With PBEsol+DMFT, we obtain for FeMnSc2CGe2 (Cm) a largest local d moment surviving at long times in the paramagnet of 0.766 μB, a max. instantaneous d moment of 2.059 μB and a quasiparticle mass enhancement of 1.544.

Calculations on Ru2O5 (C2/m) with PBEsol+DMFT yield a largest local d moment surviving at long times in the paramagnet of 0.182 μB and a max. instantaneous d moment of 1.669 μB.

With PBEsol+DMFT, we obtain for a Vac_La[0] center in Al3FeLa3Si2 (P31m) (27-atom cell) (remark: doubtful: the cells may differ in a second way, such as a distortion that only some of them made, so their differences needn't come from the stated change) a largest local d moment surviving at long times in the paramagnet of 2.004 μB and a max. instantaneous d moment of 2.386 μB.

Calculations on Mn3Ge2 (R-3m) with PBEsol+DMFT yield a largest local d moment surviving at long times in the paramagnet of 1.196 μB, a max. instantaneous d moment of 2.252 μB and a quasiparticle mass enhancement of 2.804.

With PBEsol+DMFT, we obtain for a (010) slab of AlCu3Ti2 (Cmmm) (6.3 Å film) a largest local d moment surviving at long times in the paramagnet of 0.493 μB, a max. instantaneous d moment of 1.776 μB and a quasiparticle mass enhancement of 1.322.

Calculations on MnFe6PtNi2 (P4mm) with PBEsol+DMFT yield a largest local d moment surviving at long times in the paramagnet of 3.316 μB and a max. instantaneous d moment of 3.545 μB.

Calculations on a (100) slab of PtCo2Ir (P4/nmm) (7.4 Å film) with PBEsol+DMFT yield a largest local d moment surviving at long times in the paramagnet of 1.410 μB, a max. instantaneous d moment of 1.824 μB and a quasiparticle mass enhancement of 2.223.

Calculations on a (110) slab of Cu4MnSc5 (P4/mmm) (4.5 Å film) with PBEsol+DMFT yield a largest local d moment surviving at long times in the paramagnet of 3.037 μB and a max. instantaneous d moment of 3.303 μB.

With PBEsol+DMFT, we obtain for a (100) slab of GaZnFe4 (C2/m) (3.5 Å film) a largest local d moment surviving at long times in the paramagnet of 2.726 μB and a max. instantaneous d moment of 2.851 μB.

With PBEsol+DMFT, we obtain for a (001) slab of FeY2C2 (C2/m) (5.6 Å film) a largest local d moment surviving at long times in the paramagnet of 0.759 μB, a max. instantaneous d moment of 1.883 μB and a quasiparticle mass enhancement of 1.636.

Calculations on Ni8CuAu (C2/m) with PBEsol+DMFT yield a largest local d moment surviving at long times in the paramagnet of 0.354 μB, a max. instantaneous d moment of 1.039 μB and a quasiparticle mass enhancement of 2.403.

With PBEsol+DMFT, we obtain for a (010) slab of GaFe2Mn (Immm) (10.0 Å film) a largest local d moment surviving at long times in the paramagnet of 3.894 μB and a max. instantaneous d moment of 3.978 μB.

Calculations on a Te_i[0] center in MnTe2S6 (C2/m) (27-atom cell) with PBEsol+DMFT yield a largest local d moment surviving at long times in the paramagnet of 4.068 μB and a max. instantaneous d moment of 4.173 μB.

With PBEsol+DMFT, we obtain for MnAgIn2Se4 (I-42m) a largest local d moment surviving at long times in the paramagnet of 4.368 μB and a max. instantaneous d moment of 4.419 μB.

With PBEsol+DMFT, we obtain for CsFe2P2 (I4/mmm) a largest local d moment surviving at long times in the paramagnet of 0.339 μB, a max. instantaneous d moment of 1.731 μB and a quasiparticle mass enhancement of 1.452.

With PBEsol+DMFT, we obtain for NiCsC2N2Cl (I4/mmm) a largest local d moment surviving at long times in the paramagnet of 1.791 μB and a max. instantaneous d moment of 1.863 μB.

With PBEsol+DMFT, we obtain for Li substituting for Zn in Nb2ZnAl3 (P63/mmc) (1 in 6) a largest local d moment surviving at long times in the paramagnet of 0.105 μB and a max. instantaneous d moment of 1.744 μB.

With PBEsol+DMFT, we obtain for the (110) surface of RhCo2Ni (P4mm) (3.6 Å film) a largest local d moment surviving at long times in the paramagnet of 1.588 μB, a max. instantaneous d moment of 1.870 μB and a quasiparticle mass enhancement of 4.914.

Calculations on a Rh_Co center in CoRuHfSc (F-43m) (1 in 8) with PBEsol+DMFT yield a largest local d moment surviving at long times in the paramagnet of 0.309 μB and a max. instantaneous d moment of 1.460 μB.

Calculations on VZrS4 (Pc) with PBEsol+DMFT yield a largest local d moment surviving at long times in the paramagnet of 1.129 μB, a max. instantaneous d moment of 1.958 μB and a quasiparticle mass enhancement of 2.789.

With PBEsol+DMFT, we obtain for a Cu_i[0] center in NiCdRb2F6 (Fm-3m) (30-atom cell) (remark: not the ground state) a largest local d moment surviving at long times in the paramagnet of 1.931 μB and a max. instantaneous d moment of 1.949 μB.

Calculations on CuCo2Hf3 (P4/mmm) with PBEsol+DMFT yield a largest local d moment surviving at long times in the paramagnet of 0.364 μB and a max. instantaneous d moment of 1.470 μB.

Calculations on MnBa3N3 (P63/m) with PBEsol+DMFT yield a largest local d moment surviving at long times in the paramagnet of 1.307 μB and a max. instantaneous d moment of 2.091 μB.

Calculations on GaMnSr2O5 (Ima2) with PBEsol+DMFT yield a largest local d moment surviving at long times in the paramagnet of 3.898 μB and a max. instantaneous d moment of 3.980 μB.

Calculations on a (10-10) slab of Nb2YB6 (P6/mmm) (4.7 Å film) with PBEsol+DMFT yield a largest local d moment surviving at long times in the paramagnet of 0.116 μB, a max. instantaneous d moment of 1.702 μB and a quasiparticle mass enhancement of 1.076.

With PBEsol+DMFT, we obtain for Nb2SiSSe (P3m1) a largest local d moment surviving at long times in the paramagnet of 0.123 μB, a max. instantaneous d moment of 1.718 μB and a quasiparticle mass enhancement of 1.090.

Calculations on Pb substituting for Mn in rock-salt MnN (Fm-3m) (1 in 16) with PBEsol+DMFT (remark: not the ground state) yield a largest local d moment surviving at long times in the paramagnet of 3.909 μB and a max. instantaneous d moment of 4.058 μB.

With PBEsol+DMFT, we obtain for a Vac_Cr[0] center in spinel Cr2HgSe4 (28-atom cell) a largest local d moment surviving at long times in the paramagnet of 3.276 μB and a max. instantaneous d moment of 3.487 μB.

Calculations on Co7RuTa3Ti (R3m) with PBEsol+DMFT yield a largest local d moment surviving at long times in the paramagnet of 0.294 μB and a max. instantaneous d moment of 1.615 μB.

With PBEsol+DMFT, we obtain for a Na_Sr center in ZnRuSr2O6 (C2/m) (1 in 8) a largest local d moment surviving at long times in the paramagnet of 1.400 μB and a max. instantaneous d moment of 2.080 μB.

With PBEsol+DMFT, we obtain for a Li_Si center in Co3Si (P63/mmc) (25% Li) a largest local d moment surviving at long times in the paramagnet of 0.653 μB and a max. instantaneous d moment of 1.536 μB.

Calculations on the (100) surface of CoPdSi (P4/nmm) (7.0 Å film) with PBEsol+DMFT yield a largest local d moment surviving at long times in the paramagnet of 0.532 μB, a max. instantaneous d moment of 1.425 μB and a quasiparticle mass enhancement of 1.730.